[DFT-PBEsol] tetragonal Zr4Ag [I4/mmm]: ρ0λ along c = 22.25 10⁻¹⁶ Ω m²